## SiO2 (silicon dioxide) (I-42d, tetragonal)
r²SCAN results
shortest Si–O distance: 1.61 Å

## LiTl2AgF8 (P-1, triclinic)
r²SCAN shifted to the HSE06 gap results
principal refractive index at 589 nm (33° from a): 1.44
index of refraction at 589 nm for light polarized 47° from the c-axis: 1.71
RI at 589 nm (vibration direction 40° from b): 1.81